DFT results

gaseous IrH2, name: iridium dihydride by binary-encounter-Bethe (BEB) theory on Hartree-Fock orbitals with an ωB97M-V threshold (remark: not checked against measurements; Hartree-Fock's electronic state may differ from DFT's) -> total electron-impact ionization cross section at 10 eV 0.143 Å², total electron-impact ionization cross section at 12 eV 0.716 Å², total electron-impact ionization cross section at 15 eV 2.03 Å², total electron-impact ionization cross section at 20 eV 3.97 Å², total electron-impact ionization cross section at 30 eV 6.21 Å², total electron-impact ionization cross section at 50 eV 7.70 Å²
gaseous In(SiH3)3, name: tris(silyl)indium by binary-encounter-Bethe (BEB) theory on Hartree-Fock orbitals with an ωB97M-V threshold (remark: not checked against measurements) -> total electron-impact ionization cross section at 10 eV 0.618 Å², total electron-impact ionization cross section at 12 eV 1.63 Å², total electron-impact ionization cross section at 15 eV 4.12 Å², total electron-impact ionization cross section at 20 eV 8.54 Å², total electron-impact ionization cross section at 30 eV 14.1 Å², total electron-impact ionization cross section at 50 eV 17.6 Å²
gaseous CH3CF2, name: 1,1-difluoroethyl radical by binary-encounter-Bethe (BEB) theory on Hartree-Fock orbitals with an ωB97M-V threshold (remark: not checked against measurements) -> total electron-impact ionization cross section at 10 eV 0.0525 Å², total electron-impact ionization cross section at 12 eV 0.169 Å², total electron-impact ionization cross section at 15 eV 0.322 Å², total electron-impact ionization cross section at 20 eV 1.05 Å², total electron-impact ionization cross section at 30 eV 2.96 Å², total electron-impact ionization cross section at 50 eV 5.06 Å²
gaseous Ge(vinyl)2, name: divinylgermanium by binary-encounter-Bethe (BEB) theory on Hartree-Fock orbitals with an ωB97M-V threshold (remark: not checked against measurements) -> total electron-impact ionization cross section at 10 eV 0.489 Å², total electron-impact ionization cross section at 12 eV 1.56 Å², total electron-impact ionization cross section at 15 eV 3.36 Å², total electron-impact ionization cross section at 20 eV 6.27 Å², total electron-impact ionization cross section at 30 eV 10.3 Å², total electron-impact ionization cross section at 50 eV 13.3 Å²
gaseous SeH(NCO), name: hydrido(isocyanato)selenium by binary-encounter-Bethe (BEB) theory on Hartree-Fock orbitals with an ωB97M-V threshold (remark: not checked against measurements) -> total electron-impact ionization cross section at 10 eV 0.125 Å², total electron-impact ionization cross section at 12 eV 0.490 Å², total electron-impact ionization cross section at 15 eV 1.26 Å², total electron-impact ionization cross section at 20 eV 2.80 Å², total electron-impact ionization cross section at 30 eV 5.34 Å², total electron-impact ionization cross section at 50 eV 7.54 Å²
gaseous MgHEt, name: ethylhydridomagnesium by binary-encounter-Bethe (BEB) theory on Hartree-Fock orbitals with an ωB97M-V threshold (remark: not checked against measurements) -> total electron-impact ionization cross section at 10 eV 0.309 Å², total electron-impact ionization cross section at 12 eV 0.927 Å², total electron-impact ionization cross section at 15 eV 2.28 Å², total electron-impact ionization cross section at 20 eV 4.65 Å², total electron-impact ionization cross section at 30 eV 7.52 Å², total electron-impact ionization cross section at 50 eV 9.40 Å²
gaseous CrO, name: chromium monoxide by binary-encounter-Bethe (BEB) theory on Hartree-Fock orbitals with an ωB97M-V threshold (remark: not checked against measurements; Hartree-Fock's electronic state may differ from DFT's) -> total electron-impact ionization cross section at 10 eV 0.309 Å², total electron-impact ionization cross section at 12 eV 0.627 Å², total electron-impact ionization cross section at 15 eV 1.13 Å², total electron-impact ionization cross section at 20 eV 2.12 Å², total electron-impact ionization cross section at 30 eV 3.38 Å², total electron-impact ionization cross section at 50 eV 4.41 Å²
gaseous SI, name: sulfur monoiodide by binary-encounter-Bethe (BEB) theory on Hartree-Fock orbitals with an ωB97M-V threshold (remark: not checked against measurements) -> total electron-impact ionization cross section at 10 eV 0.146 Å², total electron-impact ionization cross section at 12 eV 0.805 Å², total electron-impact ionization cross section at 15 eV 2.31 Å², total electron-impact ionization cross section at 20 eV 4.56 Å², total electron-impact ionization cross section at 30 eV 7.07 Å², total electron-impact ionization cross section at 50 eV 8.59 Å²
gaseous RuF2(NH2), name: amidodifluororuthenium by binary-encounter-Bethe (BEB) theory on Hartree-Fock orbitals with an ωB97M-V threshold (remark: not checked against measurements; Hartree-Fock's electronic state may differ from DFT's; a ground state's spin is unsure) -> total electron-impact ionization cross section at 10 eV 0.0312 Å², total electron-impact ionization cross section at 12 eV 0.115 Å², total electron-impact ionization cross section at 15 eV 0.596 Å², total electron-impact ionization cross section at 20 eV 1.94 Å², total electron-impact ionization cross section at 30 eV 4.63 Å², total electron-impact ionization cross section at 50 eV 7.30 Å²
gaseous BMe2(SMe), name: (methanethiolato)dimethylborane by binary-encounter-Bethe (BEB) theory on Hartree-Fock orbitals with an ωB97M-V threshold (remark: not checked against measurements) -> total electron-impact ionization cross section at 10 eV 0.120 Å², total electron-impact ionization cross section at 12 eV 0.623 Å², total electron-impact ionization cross section at 15 eV 1.89 Å², total electron-impact ionization cross section at 20 eV 5.21 Å², total electron-impact ionization cross section at 30 eV 9.86 Å², total electron-impact ionization cross section at 50 eV 13.6 Å²
gaseous Y(OMe)3, name: trimethoxoyttrium by binary-encounter-Bethe (BEB) theory on Hartree-Fock orbitals with an ωB97M-V threshold (remark: not checked against measurements; its ionization threshold is unsure; Hartree-Fock's electronic state may differ from DFT's) -> total electron-impact ionization cross section at 10 eV 0.124 Å², total electron-impact ionization cross section at 12 eV 0.793 Å², total electron-impact ionization cross section at 15 eV 2.34 Å², total electron-impact ionization cross section at 20 eV 5.82 Å², total electron-impact ionization cross section at 30 eV 11.2 Å², total electron-impact ionization cross section at 50 eV 16.0 Å²
gaseous ScI2(OH), name: hydroxodiiodoscandium by binary-encounter-Bethe (BEB) theory on Hartree-Fock orbitals with an ωB97M-V threshold (remark: not checked against measurements; Hartree-Fock's electronic state may differ from DFT's) -> total electron-impact ionization cross section at 10 eV 0.126 Å², total electron-impact ionization cross section at 12 eV 1.68 Å², total electron-impact ionization cross section at 15 eV 4.69 Å², total electron-impact ionization cross section at 20 eV 8.60 Å², total electron-impact ionization cross section at 30 eV 12.9 Å², total electron-impact ionization cross section at 50 eV 15.3 Å²
gaseous Hf(iPr)Cl3, name: trichloro(isopropyl)hafnium by binary-encounter-Bethe (BEB) theory on Hartree-Fock orbitals with an ωB97M-V threshold (remark: not checked against measurements; Hartree-Fock's electronic state may differ from DFT's) -> total electron-impact ionization cross section at 10 eV 0.0874 Å², total electron-impact ionization cross section at 12 eV 0.392 Å², total electron-impact ionization cross section at 15 eV 2.02 Å², total electron-impact ionization cross section at 20 eV 7.01 Å², total electron-impact ionization cross section at 30 eV 13.8 Å², total electron-impact ionization cross section at 50 eV 19.3 Å²
gaseous SiCpMe3, name: (cyclopentadienyl)trimethylsilane by binary-encounter-Bethe (BEB) theory on Hartree-Fock orbitals with an ωB97M-V threshold (remark: not checked against measurements) -> total electron-impact ionization cross section at 10 eV 0.443 Å², total electron-impact ionization cross section at 12 eV 1.24 Å², total electron-impact ionization cross section at 15 eV 3.15 Å², total electron-impact ionization cross section at 20 eV 8.18 Å², total electron-impact ionization cross section at 30 eV 15.6 Å², total electron-impact ionization cross section at 50 eV 21.6 Å²
gaseous AsClBr, name: bromochloroarsenic by binary-encounter-Bethe (BEB) theory on Hartree-Fock orbitals with an ωB97M-V threshold (remark: not checked against measurements) -> total electron-impact ionization cross section at 10 eV 0.176 Å², total electron-impact ionization cross section at 12 eV 0.553 Å², total electron-impact ionization cross section at 15 eV 2.10 Å², total electron-impact ionization cross section at 20 eV 4.88 Å², total electron-impact ionization cross section at 30 eV 8.22 Å², total electron-impact ionization cross section at 50 eV 10.5 Å²
gaseous AgCl(C2H4), name: chloro(ethylene)silver by binary-encounter-Bethe (BEB) theory on Hartree-Fock orbitals with an ωB97M-V threshold (remark: not checked against measurements; Hartree-Fock's electronic state may differ from DFT's) -> total electron-impact ionization cross section at 10 eV 0.166 Å², total electron-impact ionization cross section at 12 eV 1.05 Å², total electron-impact ionization cross section at 15 eV 2.56 Å², total electron-impact ionization cross section at 20 eV 5.33 Å², total electron-impact ionization cross section at 30 eV 9.31 Å², total electron-impact ionization cross section at 50 eV 12.6 Å²
gaseous Ir(PF3), name: (trifluorophosphine)iridium by binary-encounter-Bethe (BEB) theory on Hartree-Fock orbitals with an ωB97M-V threshold (remark: not checked against measurements; Hartree-Fock's electronic state may differ from DFT's) -> total electron-impact ionization cross section at 10 eV 0.200 Å², total electron-impact ionization cross section at 12 eV 0.877 Å², total electron-impact ionization cross section at 15 eV 2.13 Å², total electron-impact ionization cross section at 20 eV 4.00 Å², total electron-impact ionization cross section at 30 eV 7.24 Å², total electron-impact ionization cross section at 50 eV 10.2 Å²
gaseous WCl3, name: tungsten trichloride by binary-encounter-Bethe (BEB) theory on Hartree-Fock orbitals with an ωB97M-V threshold (remark: not checked against measurements; Hartree-Fock's electronic state may differ from DFT's) -> total electron-impact ionization cross section at 10 eV 0.237 Å², total electron-impact ionization cross section at 12 eV 0.585 Å², total electron-impact ionization cross section at 15 eV 1.80 Å², total electron-impact ionization cross section at 20 eV 5.30 Å², total electron-impact ionization cross section at 30 eV 9.68 Å², total electron-impact ionization cross section at 50 eV 13.1 Å²
gaseous AsCl2(SMe), name: dichloro(methanethiolato)arsine by binary-encounter-Bethe (BEB) theory on Hartree-Fock orbitals with an ωB97M-V threshold (remark: not checked against measurements) -> total electron-impact ionization cross section at 10 eV 0.0803 Å², total electron-impact ionization cross section at 12 eV 0.672 Å², total electron-impact ionization cross section at 15 eV 2.51 Å², total electron-impact ionization cross section at 20 eV 6.36 Å², total electron-impact ionization cross section at 30 eV 11.5 Å², total electron-impact ionization cross section at 50 eV 15.4 Å²
gaseous RuOBr2, name: dibromooxoruthenium by binary-encounter-Bethe (BEB) theory on Hartree-Fock orbitals with an ωB97M-V threshold (remark: not checked against measurements; Hartree-Fock's electronic state may differ from DFT's; a ground state's spin is unsure) -> total electron-impact ionization cross section at 10 eV 0.0476 Å², total electron-impact ionization cross section at 12 eV 0.444 Å², total electron-impact ionization cross section at 15 eV 2.09 Å², total electron-impact ionization cross section at 20 eV 5.02 Å², total electron-impact ionization cross section at 30 eV 8.95 Å², total electron-impact ionization cross section at 50 eV 12.1 Å²
gaseous GeFI, name: fluoroiodogermylene by binary-encounter-Bethe (BEB) theory on Hartree-Fock orbitals with an ωB97M-V threshold (remark: not checked against measurements) -> total electron-impact ionization cross section at 10 eV 0.0594 Å², total electron-impact ionization cross section at 12 eV 1.00 Å², total electron-impact ionization cross section at 15 eV 2.56 Å², total electron-impact ionization cross section at 20 eV 4.73 Å², total electron-impact ionization cross section at 30 eV 7.40 Å², total electron-impact ionization cross section at 50 eV 9.09 Å²
gaseous PCl, name: phosphorus monochloride by binary-encounter-Bethe (BEB) theory on Hartree-Fock orbitals with an ωB97M-V threshold (remark: not checked against measurements) -> total electron-impact ionization cross section at 10 eV 0.175 Å², total electron-impact ionization cross section at 12 eV 0.609 Å², total electron-impact ionization cross section at 15 eV 1.47 Å², total electron-impact ionization cross section at 20 eV 3.19 Å², total electron-impact ionization cross section at 30 eV 5.31 Å², total electron-impact ionization cross section at 50 eV 6.74 Å²
gaseous AuMe(PMe3), name: methyl(trimethylphosphine)gold by binary-encounter-Bethe (BEB) theory on Hartree-Fock orbitals with an ωB97M-V threshold (remark: not checked against measurements; Hartree-Fock's electronic state may differ from DFT's) -> total electron-impact ionization cross section at 10 eV 0.464 Å², total electron-impact ionization cross section at 12 eV 1.27 Å², total electron-impact ionization cross section at 15 eV 3.32 Å², total electron-impact ionization cross section at 20 eV 7.91 Å², total electron-impact ionization cross section at 30 eV 14.6 Å², total electron-impact ionization cross section at 50 eV 20.1 Å²
gaseous benzotriazole by binary-encounter-Bethe (BEB) theory on Hartree-Fock orbitals with an ωB97M-V threshold (remark: not checked against measurements) -> total electron-impact ionization cross section at 10 eV 0.290 Å², total electron-impact ionization cross section at 12 eV 0.956 Å², total electron-impact ionization cross section at 15 eV 2.37 Å², total electron-impact ionization cross section at 20 eV 5.33 Å², total electron-impact ionization cross section at 30 eV 10.2 Å², total electron-impact ionization cross section at 50 eV 14.8 Å²